Calculated properties

| compound | system | functional | remark | result |
|---|---|---|---|---|
| the gas-phase reaction W(C6H6)2 → W(C6H6) + C6H6 | - | r2SCAN-D4//PBE0-D3(BJ) | not checked against measurements; a ground state's spin is unsure | bond dissociation enthalpy at 298 K 385.3 kJ/mol |
| gas-phase reaction Ru(chd)(CO)2 + Si(CH3)(OSiH3)3 → Ru(Si(OSiH3)3)(CH3)(chd)(CO)2 | second reactant: a molecular model of a methyl; surface modeled: a low-k organosilicate; chd: 1,3-cyclohexadiene | ωB97M-V//ωB97X-D3(BJ) | not checked against measurements | reaction enthalpy at 298 K -15.1 kJ/mol; Gibbs energy of reaction at 100 °C and 1 bar 63.3 kJ/mol; Gibbs energy of reaction at 200 °C and 1 bar 84.6 kJ/mol; Gibbs energy of reaction at 300 °C and 1 bar 105.8 kJ/mol; Gibbs energy of reaction at 400 °C and 1 bar 126.9 kJ/mol |